DFT results

Pt<sub>2</sub>CdZn (space group P4/mmm, No. 123), cell and coordinates from the r²SCAN meta-GGA; HSE06 + Boltzmann transport with a constant mean free path (remark: the same calculation in r2SCAN missed its lab check); 295 K ordinary Hall coeff. (low field, B along a, − for electrons, + for holes) 0.142 ×10⁻¹⁰ m³/C; R<sub>H</sub> (ordinary, B → 0, B ∥ c, T = 295 K, negative if electron-like) 3.57 ×10⁻¹⁰ m³/C; 295 K ordinary Hall coeff. (low field, avg. over directions, − for electrons, + for holes) 1.28 ×10⁻¹⁰ m³/C
a single Mo adatom at a close-packed step of Mo(110); transition-state theory on PBEsol with r2SCAN+rVV10's prefactor (remark: the same calculation in r2SCAN+rVV10 missed its lab check on barriers); rate constant k(25 °C) per path for hops along the step's lower edge 31 s⁻¹; rate constant k(100 °C) per path for hops along the step's lower edge 5000 s⁻¹; rate constant k(250 °C) per path for hops along the step's lower edge 1.6e+06 s⁻¹; rate constant k(400 °C) per path for hops along the step's lower edge 4e+07 s⁻¹
wurtzite Zn0.67Mg0.33O with Sr on 4.17% of the cation sites, stress-free, one quasi-random Zn30Mg16Sr2O48 cell, single domain; DFT (PBEsol) (remark: not checked against measurements); stiffness matrix element C11 187 GPa; stiffness matrix element C12 111 GPa; stiffness matrix element C13 99 GPa; stiffness matrix element C33 172 GPa; stiffness matrix element C44 39 GPa
MoP (space group P-6m2, No. 187), substrate-free layer, 0.49 nm thick, parallel to the (11-20) plane, 3-layer slab; r2SCAN meta-GGA (remark: this method missed its lab check on elements' work functions); WF 4.80 eV